Simulation summary

[r2SCAN+rVV10] Cu2ZnSnS4 (I-42m), Mo substituting for Cu, 1 in 8: calculated E_LUMO − E_HOMO = 0.000 eV
[DD-r2SCANH] monoclinic NbOBrI2 (C2, #5), tin-for-niobium substitution (Sn_{Nb}), 16.7% Sn doping: calculated E_LUMO − E_HOMO = 0.000 eV
[HSE06] LiZrPdIn (F-43m), neutral Zr-on-Li antisite, 32-atom cell: calculated E_LUMO − E_HOMO = 0.000 eV, net spin magnetisation per cell = 3 Bohr magnetons, highest spin moment of any atom = 1.088 Bohr magnetons
[DD-RSH-CAM] orthorhombic CsNaTiO3 (Cmcm, #63), gallium-for-titanium substitution (Ga_{Ti}), 1 of 8 replaced: calculated E_LUMO − E_HOMO = 4.544 eV, net spin magnetisation per cell = 1 Bohr magnetons, highest spin moment of any atom = 0.861 Bohr magnetons